According to DFT (LDA), a two-dimensional crystal of S4SnZr (+1.6% uniaxial strain in its plane, at right angles to a shortest lattice vector) has an EA of 6.58 eV.
At the DFT-PBE level, AlN4Sc2Y in C2/m, No. 12 shows a me* of 0.29 m0.